Computed values

Calculations on ScS2H (No. 36) with hybrid DFT (HSE06) yield a theoretical minimum vertical gap between the valence and conduction bands of 2.77 eV. With DFT (r2SCAN), we obtain for interstitial Al in Ti3MoC3 (Cmcm) a binding energy for single-Al insertion of -3.72 eV, a voltage on addition of one Al atom of -1.24 V, a relaxation volume of one Al interstitial of 15.1 Å^3 and a net spin moment change of the simulation cell after inserting one aluminum atom of 0.00 μ_B.